First-principles data

Task: estimate the r2SCAN+rVV10 result for bismuth replacing germanium (BiGe) in cadmium metagermanate perovskite (1 in 8).
Answer: net spin moment of the cell 0.926 μB and largest spin moment on one atom 0.146 μB

Q: What does DFT-PBEsol give for arsenic replacing selenium (AsSe) (site 2 of 3) in CdMg2Se3 in #9 (1 in 18)?
A: The net spin moment of the cell is 1 μB and the largest spin moment on one atom is 0.329 μB.

Task: estimate the r2SCAN+SOC result for lead replacing indium (PbIn) (8-fold site) in AlAs2In in #38 (1 in 12).
Answer: density of states within about 0.4 eV of the Fermi level 0.286 states/eV per atom

Q: What does DFT-PBEsol give for arsenic replacing tellurium (AsTe) in stannite Cu2SiTe4Zn (1 in 16)?
A: The calculated gap between filled and empty levels is 0.000 eV.

Task: estimate the DFT-r2SCAN result for a neutral Au vacancy (site 3 of 3) in Ba2MgAu4Zn3 in P-4m2 (30-atom cell).
Answer: mean outward shift of the defect site's first shell of neighbours 0.060 Å and largest shift of a host atom 0.234 Å

Task: estimate the PET-OMat-S (machine-learned potential) result for Al2Hf2Ni3Pd(11-20) surface in #156 (6.1 Å film).
Answer: surface energy 1.88 J/m2

Task: estimate the HSEsol result for Co2Pd(10-10) surface in #189 (11.7 Å film).
Answer: work function 4.43 eV

Task: estimate the DFT-HSE06 result for a neutral aluminum monovacancy (VAl) (next to 4 P) in Al3In3P5Sb in #8 (36-atom cell, from the pure elements) (remark: doubtful: it includes the strain energy of another functional's geometry).
Answer: formation energy 5.72 eV

Q: What does DFT-PBEsol give for CuInLu(10-10) surface in #189 (18.9 Å film)?
A: The work function is 3.64 eV.

Q: What does SevenNet-l3i5 (machine-learned potential) give for CdF8H4Sr in #22?
A: The formation energy is -2.28 eV/atom.

Q: What does DFT-PBEsol give for phosphorus replacing silicon (PSi) (site 5 of 7) in CSi7 in #6 (7.14% P)?
A: The density of states within about 0.4 eV of the Fermi level is 0.198 states/eV per atom.

Task: estimate the DFT-r2SCAN result for Hf2PtPb in P4/mmm.
Answer: density of states within about 0.4 eV of the Fermi level 0.812 states/eV per atom and energy of mixing from Hf3Pb and Pt3Pb in the Pm-3m structure -323.3 meV/atom

Task: estimate the r2SCAN+D3(BJ) result for Ti2ZnGe3 in Amm2.
Answer: density of states within about 0.2 eV of the Fermi level 0.469 states/eV per atom

Q: What does DFT-PBEsol give for neutral magnesium on the aluminum site (MgAl) in AlMg4Pt5 in #123 (40-atom cell, from the pure elements)?
A: The formation energy is 0.42 eV.

Q: What does DFT-r2SCAN give for HfIr8 in #139?
A: The density of states within about 0.2 eV of the Fermi level is 1.091 states/eV per atom.

Task: estimate the r2SCAN+SOC result for a neutral tellurium monovacancy (VTe) (site 5 of 5) in Ge3Sb2SeTe5 in #8 (33-atom cell).
Answer: density of states within about 0.4 eV of the Fermi level 0.366 states/eV per atom